Calculated properties

crystal, case, theory, remark, result
amorphous form of InGaZnO4, "O atom (bonded to 1 Ga and 2 Zn; to 1 In, 1 Ga and 1 Zn without the defect; 1.90 Å from the defect) at interstitial H (charge -1; as a hydroxyl; nearest metals Ga at 2.4 Å, Zn at 2.6 Å, In at 2.8 Å, Ga at 3.1 Å and Zn at 3.3 Å)", r2SCAN, "not checked against measurements; a learned potential made the glass; metals trap two of the electrons, and in HSE06 such forms are almost never as stable as charge +1; includes a lasting rearrangement of the glass; without the cell's charged background, about 0.2 eV higher per unit of positive charge; with the core hole its sign may differ", initial-state O 1s binding-energy shift (relative to its element's mean in the defect-free film) 0.29 eV; initial-state O 1s binding-energy shift (relative to the same atom without the defect) 0.23 eV
α-cristobalite SiO2(101) with 4.9 single silanols per nm², "band of the antisymmetric Si-Cl stretch of Cl bonded to Si (2 modes per cell) at the reacting site after the step O-H* + Si(nPr)Cl3 → O-SiCl3* + C3H8, 1.6 nm² cell", PBEsol, "not checked against measurements; the product may have lower forms; rough, from few k-points", "infrared intensity (per cell, summed over both in-plane directions) 370 km/mol"